First-principles data

Within r2SCAN+rVV10+SOC, N on Se's site in free-standing monolayer WSe2 (2H) under 4% biaxial tension (remark: such values missed their lab check) is found to have a (+1/0) CTL above the VBM of -0.17 eV, a (+1/0) CTL below the CBM of 1.14 eV, an absolute (+1/0) transition level (vacuum level = 0) of -5.44 eV, a (0/-1) CTL above the VBM of 0.63 eV, a (0/-1) CTL below the CBM of 0.33 eV and an absolute (0/-1) transition level (vacuum level = 0) of -4.63 eV.
an isolated pair of neutral Ti and Te atoms (lowest electronic state found) was studied in scalar-relativistic r2SCAN, where its gap from the lowest to the next electron configuration found with the atoms 0.3 Å apart equals 0.12 eV, its gap from the lowest to the next electron configuration found with the atoms 0.35 Å apart equals 0.60 eV, its gap from the lowest to the next electron configuration found with the atoms 0.4 Å apart equals 0.31 eV, its gap from the lowest to the next electron configuration found with the atoms 1 Å apart equals 0.68 eV, its gap from the lowest to the next electron configuration found with the atoms 1.1 Å apart equals 0.04 eV and its gap from the lowest to the next electron configuration found with the atoms 1.2 Å apart equals 0.67 eV.
the aqueous cleavage of the Y-O bond of Y(OH)2(H2O)-OY(OH)2(H2O) (a cluster model of Y2O3) by HF with H3O⁺ (3 further explicit waters, etchant at 1 mol/L, its parts already together, a path on which the metal first binds the new group) was studied in LC-ωPBE-D3(BJ)/SMD//B3LYP-D4 (remark: this method missed its lab check; the change with temperature is unreliable; rough, as its top isn't a saddle; the metal has fewer neighbors than in many solids, so may react far more easily than its film; the metal may hold too few waters; ωB97M-V's barriers on metals are below measured ones; forms with a further bridge, which can be much lower, were left out), where its per-bond log10 TST rate (rate in s⁻¹) for 1 M preassociated etchant at T = 80 °C equals 7.5.
The reaction MoCl5 → MoCl4* + Cl* at a full inhibitor layer of ethanol (bound by EtOH → C2H5O* + ½ H2; 4.7 per nm²) on clean (111) surface of copper (supercell area of 1.48 nm²) was studied in rev-vdW-DF2//r2SCAN+rVV10 (remark: not checked against measurements; the inhibitors move aside, over an unknown barrier), where its reaction energy from the separated reactants to the adsorbed products equals -1.70 eV.
Within ωB97M-V/C-PCM//B3LYP-D4, the aqueous cleavage of the Si-O bond of Si(OSiH3)F2-OSiH3 (a cluster model of SiO2) by H2F3⁻ (3 further explicit waters, etchant at 1 mol/L, an alternative to the lowest path found, associative path) (remark: this method missed its lab check) is found to have an overall free-energy barrier ΔG‡ (25 °C, largest climb from the reactants or any earlier minimum) of 45.2 kJ/mol.
Within detailed balance with unit sticking on optB88-vdW//rev-vdW-DF2, AlBr adsorbed on Al-terminated Al3Ta(110) (remark: the same calculation in rev-vdW-DF2 missed its lab check on binding energies; the surface itself rearranges; some starts fell apart, so it may be short-lived) is found to have a log10(k_des/s⁻¹) at 200 °C of 1.0, a log10(k_des/s⁻¹) at 300 °C of 3.6 and a log10(k_des/s⁻¹) at 400 °C of 5.4.
the gas-phase dissociation Si(OH)(OtBu)3 → Si(OH)(OtBu)2 + OtBu was studied in ωB97M-V//ωB97X-D3(BJ) (remark: not checked against measurements), where its bond strength (BDE, 0 K) equals 5.53 eV.
C-doped Ge (Fd-3m, 6.8×10²⁰ cm⁻³, 1.56 at.% substitutional C) (neutral dopants in a periodic supercell, undoped r2SCAN lattice parameters, without SOC, CBM taken at L) was studied in HSE06 on r2SCAN geometries (remark: not checked against measurements), where its conduction electron group velocity as a fraction of the undoped band's at the filling level for one electron per dopant atom, corrected for folding by the dopant superlattice equals 0.90, its unfolded conduction-band spectral weight at the Fermi level expected for one electron per dopant equals 75 %, its site-projected CB weight on C (at the filling level for 1 electron/dopant) equals 5.5 % and its wavefunction weight of the undoped conduction band on the replaced atom, at the nominal Fermi level for one electron per impurity atom equals 1.6 %.